Calculated properties

When Ge1 Pd3 Ru1 Si3 (R3) is calculated with DFT (LDA), the theoretical Eg is 0.0 eV. We ran DFT-HSE06 on Co1 Mn1 Ni14 (Amm2) (-2.4% uniaxial strain along [010]) and found that its theoretical Eg is 0.0 eV. When Mo2 Pt2 Ta3 Ti1 (I4mm) is calculated with DFT-HSE06, the theoretical Eg is 0.0 eV. We ran rMS-RPBEl on Cr2 Fe1 Ga1 N1 (P4/mmm) (+1.2% biaxial strain in the (001) plane) and found that its theoretical Eg is 0.0 eV. When ordered MgCu2Si0.5Ge0.5S3Se (Cm) (at 15 GPa) is calculated with DSH, the theoretical Eg is 2.4 eV. We ran DFT-HSE06 on Fe3 Ni4 Pt1 (C2/m) (-4.5% biaxial strain in the (010) plane, other dimensions held) and found that its theoretical Eg is 0.0 eV. We ran DFT-HSE06 on CsPbBr3 (cesium lead bromide) (R-3c) and found that its theoretical Eg is 2.7 eV. When TaAs2 (tantalum diarsenide) (C2/m) (-1.5% uniaxial strain along [010]) is calculated with DFT-r2SCAN, the theoretical Eg is 0.0 eV. When Na1 S1 Se1 Y1 (R3m) is calculated with DFT-PBEsol, the theoretical Eg is 1.8 eV. When Hf1 Pt2 S8 Sn1 (P2/m) is calculated with DFT-HSE06, the theoretical Eg is 0.5 eV. When Hf1 Sb1 Sc1 (P4/nmm) is calculated with rev-vdW-DF2, the theoretical Eg is 0.0 eV. When As1 Mo1 Ti1 (P-62m) is calculated with DFT-r2SCAN, the theoretical Eg is 0.0 eV.